First-principles data

Task: estimate the r²SCAN ΔSCF on r²SCAN+rVV10 geometries result for a surface Zr atom (bonded to 6 O; 1.1 Å below the surface's top heavy atom; one of 4 alike) of ZrO2(001) (monoclinic, clean surface) (remark: its lab check passed, but had no case like this; the surface is metastable, as it has a lower form; its calibration, in a metal, may not carry over; less sure for a transition metal in a compound).
Answer: binding energy Eb of the zirconium 3d5/2 level with respect to the vacuum level on a scale anchored to one measured peak 187.10 eV